DFT results

Calculations on iron oxychloride (space group Pmmn) with r2SCAN+U+rVV10 yield a maximum local moment m_max of 3.89 μ_B, a magnetization of 0.00 T and an energy change from FM to the most stable non-FM ordering of -111.6 meV per magnetic atom.

With DFT (r2SCAN), we obtain for AlMn2Te4 (space group I-4) a maximum local moment m_max of 4.30 μ_B, a magnetization of 0.47 T, a magnitude of the spin polarisation of the Fermi-level density of states of 100 % and an energy change from FM to the most stable non-FM ordering of 34 meV per magnetic atom.

Calculations on CoCeSi2 (space group Cmcm) with DFT (r2SCAN) (remark: the magnetic order is undecided) yield a maximum local moment m_max of 0.35 μ_B, a magnetization of 0.00 T, a magnitude of the spin polarisation of the Fermi-level density of states of 0.0 % and an energy change from FM to the most stable non-FM ordering of -2 meV per magnetic atom.

Calculations on hexagonal NiMnGe (space group P63/mmc) with DFT (r2SCAN) yield a maximum local moment m_max of 3.73 μ_B, a magnetization of 0.00 T, a magnitude of the spin polarisation of the Fermi-level density of states of 0.0 % and an energy change from FM to the most stable non-FM ordering of -18 meV per magnetic atom.

Calculations on Mo2NaF7 (space group Fm-3m) with hybrid DFT (HSE06) yield a maximum local moment m_max of 1.70 μ_B, a magnetization of 0.00 T and an energy change from FM to the most stable non-FM ordering of -140 meV per magnetic atom.

With DFT (r2SCAN), we obtain for Be2EuN2 (space group I4/mcm) a maximum local moment m_max of 6.74 μ_B, a magnetization of 1.43 T, a magnitude of the spin polarisation of the Fermi-level density of states of 98 % and an energy change from FM to the most stable non-FM ordering of 2 meV per magnetic atom.

With r2SCAN+U+rVV10, we obtain for LiV2O4H (space group P21/m) a maximum local moment m_max of 1.48 μ_B, a magnetization of 0.00 T and an energy change from FM to the most stable non-FM ordering of -2 meV per magnetic atom.

With DFT-PBE, we obtain for AgMn2Te4 (space group Fd-3m) a maximum local moment m_max of 3.59 μ_B, a magnetization of 0.42 T, a magnitude of the spin polarisation of the Fermi-level density of states of 83 % and an energy change from FM to the most stable non-FM ordering of 20 meV per magnetic atom.